Calculated properties

TiAgGa (No. 38) | WC | density of states within about 0.4 eV of the Fermi level: 0.787 states/eV per atom
HfZr2NbN4 (No. 139) | HSE06 hybrid DFT | calculated band gap: 0.0 eV